Simulation summary

LaAuOS in P21 was studied in DFT-r2SCAN, where its unit-cell edge length a equals 5.931 Å, its lattice parameter b equals 5.929 Å and its unit-cell parameter c equals 11.15 Å.
monoclinic SrSnS2 (0 1 0) in P21/m, no. 11 (8.3 Å film) was studied in PBEsol+D3(BJ), where its valence band maximum below the vacuum level equals 4.19 eV.
A neutral La-on-In antisite in CsCl-type LaIn in Pm-3m (32-atom cell, In-rich) was studied in DFT-r2SCAN (remark: doubtful), where its E_form equals 2.82 eV.
Lead at the indium position (6-fold site) in trigonal Pt2In3 in P-3m1, no. 164 (1 in 18) was studied in DFT-r2SCAN, where its density of electronic states g(E) within roughly 0.4 eV on either side of the Fermi level equals 0.254 states/eV per atom.